1. H2N–Si–CH2–Si–OH dimers at +0.5% strain: r²SCAN ΔSCF with a full core hole N 1s shift 0.55 eV, Si 2p shift of the right atom 0.78 eV